PBEsol on HSE06 geometries gives a C monovacancy in 4H-SiC (4H polytype, charge +1, spin 1/2, on the quasi-cubic site of C, about Cs symmetry, nucleus: C with 4 Si at 1.86 to 1.89 Å, 3.74 Å from the atom with the most spin, mean of 2 alike) an A_iso(¹³C) of 11.1 MHz, a dipolar ¹³C hyperfine coupling constant T (A∥ = a_iso + 2T) of 2.29 MHz and a Voronoi spin population of the atom of 0.023 electrons.
DD-PBE0 on HSE06 geometries predicts that the divacancy in C (Fd-3m) (charge 0, spin 1, about C2 symmetry, nucleus: C with 4 C at 1.54 to 1.57 Å, 3.86 Å from the atom with the most spin, mean of 2 alike) (remark: the ground state is unsure; may be spin-contaminated) has an A_iso(¹³C) of 11.2 MHz, a dipolar ¹³C hyperfine coupling constant T (A∥ = a_iso + 2T) of 1.74 MHz and a Voronoi spin population of the atom of 0.026 electrons.